Calculated properties

[MS1] NbV3O10 in Pm (remark: doubtful: it includes the strain energy of another functional's geometry): V2O5–Nb2O5 mixing energy (P21/m endmembers as reference) = 13.77 meV atom⁻¹
[r2SCAN+D3(BJ)] NbVO5 in P21/m: V2O5–Nb2O5 mixing energy (P21/m endmembers as reference) = 33.27 meV atom⁻¹